{"compound": "P substitutional at the Se site of freestanding single-layer 1T-ZrSe2", "method": "HSE06 hybrid DFT", "remark": "such sites, shapes and spins missed their lab check", "net spin polarization N_↑ − N_↓ in the +2 charge state [Bohr magnetons]": 1, "nearest-neighbour P–Se distance in charge state +2 [angstrom]": 2.34, "Q_B(P) at q = +2 [e]": -0.53, "net spin polarization N_↑ − N_↓ in the +1 charge state [Bohr magnetons]": 0.0, "nearest-neighbour P–Se distance in charge state +1 [angstrom]": 2.40, "Q_B(P) at q = +1 [e]": -0.79}
{"compound": "4H-SiC", "space_group": "P63mc", "system": "interstitial C next to interstitial N, 4H polytype, charge +1, Cs symmetry", "method": "HSE06 at r2SCAN's lattice", "minimum C-C bond distance at the defect site [angstrom]": 1.339, "d(N–C) at the defect [angstrom]": 1.421}